Compound	Symmetry	System	Functional	−eΔφ across the fault, going toward the cation face (φ = electrostatic potential) [eV]
GaAs	F-43m	twin lamella three spacings thick on (111), both faces together	LDA on r²SCAN geometries	-0.007